Simulation summary

CrNiSi2 (Pbam) by DFT (r2SCAN) → computed VBM–CBM gap 0.00 eV
Li3NbO4 (C2/m) by hybrid DFT (HSE06) → computed VBM–CBM gap 5.78 eV
AlPO4 (aluminum orthophosphate) (P42/m) by DD-RSH-CAM → computed VBM–CBM gap 8.75 eV; vs measured: AlPO4 (phase not stated): optical gap = 8.1 eV
MgScHfTiO6 (R3) by DFT (r2SCAN) → computed VBM–CBM gap 0.64 eV
AsSe2 (P21) by r2SCAN+rVV10 → computed VBM–CBM gap 1.22 eV
CsLi2As (I41/amd) by DFT (r2SCAN) → computed VBM–CBM gap 1.02 eV
MnRu3Si4 (P1) by DFT (r2SCAN) → computed VBM–CBM gap 0.00 eV
Mg2Cd5FeSn4O16 (P2) by r2SCAN+U → computed VBM–CBM gap 0.13 eV
As2TeSe2 (P21/c) by r2SCAN+D4 → computed VBM–CBM gap 1.32 eV; vs measured: As2TeSe2 (amorphous): optical gap = 1.0 eV (298 K, glass; edge at 15% transmission, 0.178 cm thick (absorption about 8 cm-1), optical transmission)
PbSnSe2 (R-3m) by hybrid DFT (HSE06) → computed VBM–CBM gap 0.13 eV
NaRuO2F2 (P-421m) by hybrid DFT (HSE06) → computed VBM–CBM gap 1.58 eV
Zn3CoTe5 (P3) by r2SCAN+rVV10 → computed VBM–CBM gap 0.00 eV
Cs2CaSe2 (Ibam) by HSEsol → computed VBM–CBM gap 3.06 eV
Cd2Zn5Fe2S10 (P21) by hybrid DFT (HSE06) → computed VBM–CBM gap 1.39 eV
Sn2RuSe6 (C2/m) by r2SCAN+rVV10 → computed VBM–CBM gap 0.11 eV
Ra2RhO5 (Pnma) by hybrid DFT (HSE06) → computed VBM–CBM gap 1.62 eV
Ag2TeS3 (Cc) by DD-r2SCANH with spin-orbit coupling → computed VBM–CBM gap 1.94 eV
FeBeSi (I4mm) by hybrid DFT (HSE06) → computed VBM–CBM gap 1.53 eV
AlPS4 (aluminum thiophosphate) (P-42c) by hybrid DFT (HSE06) → computed VBM–CBM gap 3.73 eV
BaZrSnO5 (Amm2) by DFT (r2SCAN) → computed VBM–CBM gap 2.67 eV
Sr2YGaO5 (P21/c) by r2SCAN+U → computed VBM–CBM gap 3.97 eV
Y4Mn3Al5 (P-6m2) by DFT (r2SCAN) → computed VBM–CBM gap 0.00 eV
ZrTi3Mn8 (P3m1) by DFT (r2SCAN) → computed VBM–CBM gap 0.00 eV
LiCu3Ti2O6 (C2/m) by hybrid DFT (HSE06) → computed VBM–CBM gap 2.48 eV